According to PW91, an isolated sheet of GaS has an electron affinity of 4.00 eV.
At the DFT (LDA) level, an isolated sheet of BO$_{2}$N (-0.5% uniaxial strain in its plane, at right angles to a shortest lattice vector) (remark: doubtful) shows an electron affinity of 7.53 eV.
At the DFT-HSE06 level, an isolated sheet of MoSSe (remark: doubtful) shows an electron affinity of 4.37 eV.
At the HSE06@PBE level, an isolated sheet of InTe shows an electron affinity of 3.51 eV.
According to rSCAN, a sheet of GeSb2Te4 (+4% uniaxial strain along a shortest lattice vector, other dimensions held) (remark: doubtful) has an electron affinity of 4.64 eV.
At the HSE06@PBE level, a sheet of WMoO6 (+1% uniaxial strain in its plane, at right angles to a shortest lattice vector) (remark: doubtful) shows an electron affinity of 6.88 eV.
According to DFT-PBE, an isolated sheet of SnSe$_{2}$ has an electron affinity of 5.48 eV.
At the DFT-r2SCAN level, an isolated sheet of PtSe$_{2}$ (+1.2% biaxial strain in its plane) shows an electron affinity of 4.45 eV.
According to DFT-PBE, an isolated sheet of ordered As$_{2}$S$_{1.5}$Se$_{1.5}$ (on the lattice of Sb4S3Se3) (remark: doubtful) has an electron affinity of 5.21 eV.
According to DFT-r2SCAN, an isolated sheet of ScSbSeTe$_{2}$ (+2% biaxial strain in its plane) (remark: doubtful) has an electron affinity of 4.33 eV.
At the DFT-PBEsol level, a sheet of PtS2 shows an electron affinity of 4.59 eV.
At the DFT-HSE06 level, a sheet of Cu2WS4 (+4% uniaxial strain in its plane, at right angles to a shortest lattice vector, other dimensions held) shows an electron affinity of 4.00 eV.